Computed values

MnO4Ti (space group I41md)
functional: a test of r2SCAN's magnetic order (no splitting calculated)
remark: not an altermagnet
average altermagnetic spin splitting (HSE06): 0.000 eV